DFT results

We ran r²SCAN+U on Cr4 H3 O8 (#8) (remark: the magnetic order is undecided) and found that its maximum magnetic moment on an individual atom is 2.42 μ_B and its energy of the lowest non-ferromagnetic order relative to the ferromagnetic state is 3.2 meV per magnetic atom. When SrPbV2O6 (I4mm) is calculated with r²SCAN+U, the maximum magnetic moment on an individual atom is 0.71 μ_B, the magnetization is 0.00 T and the energy of the lowest non-ferromagnetic order relative to the ferromagnetic state is -28.2 meV per magnetic atom.